monoclinic CsRbAgP in P2_1/m; HSE06; calculated electronic band gap 1.66 eV
trigonal RbErCdBr6 in P-31c; HSE06 (remark: 4f levels left out); calculated electronic band gap 4.69 eV
monoclinic KZnTiSe3 in P2_1/m; HSE06; calculated electronic band gap 1.29 eV
SrLaCrO4 in I4mm; HSE06; calculated electronic band gap 3.70 eV
monoclinic Ag2ZnPdF6 in P2_1/c; HSE06; calculated electronic band gap 3.27 eV
cubic CdS in Pm-3n; HSE06; calculated electronic band gap 2.33 eV [expt.: CdS (hexagonal (greenockite)): band gap 2.42 eV (direct)]
hexagonal RbMg(CO3)F in P-62m; HSE06; calculated electronic band gap 6.78 eV
cubic double perovskite BaBiO3; HSE06; calculated electronic band gap 0.35 eV
K4InCl5 in C2/m; r2SCAN+rVV10; calculated electronic band gap 3.89 eV
C12H12N2O2 in C2/c; HSE06; calculated electronic band gap 3.62 eV
trigonal RhPCl2 in P3m1; HSE06; calculated electronic band gap 2.89 eV
triclinic NiCr2Ti3(PO4)6 in P1; r2SCAN+U; calculated electronic band gap 0.67 eV
triclinic C2H8Li2N10O3 in P-1; HSE06; calculated electronic band gap 5.20 eV
monoclinic Fr2NpO2Br4 in P2_1/c; HSE06; calculated electronic band gap 2.76 eV
cubic Ni5RhSe8 in F-43m; HSE06; calculated electronic band gap 0.00 eV
rhombohedral TlAgB2Cl8 in R-3; r2SCAN+rVV10; calculated electronic band gap 4.55 eV
rhombohedral AgNO3 in R3c; GW (G0W0@r2SCAN); calculated electronic band gap 4.42 eV
monoclinic Ba6IrTe2I3 in C2/m; HSE06; calculated electronic band gap 0.00 eV
orthorhombic Sr5Ag2Ga2 in Cmce; r2SCAN; calculated electronic band gap 0.00 eV
monoclinic AgNi(CO3)2 in C2/c; HSE06; calculated electronic band gap 1.76 eV
monoclinic C6H13Cl3CoN2 in P2_1; r2SCAN+rVV10; calculated electronic band gap 2.14 eV
orthorhombic Ba2La3Cu2CmO10 in Amm2; HSE06; calculated electronic band gap 3.44 eV
monoclinic C6H16I2N2Pt in C2/c; HSE06; calculated electronic band gap 3.51 eV
tetragonal Mg3Pt4Cu in P4/mmm; r2SCAN; calculated electronic band gap 0.00 eV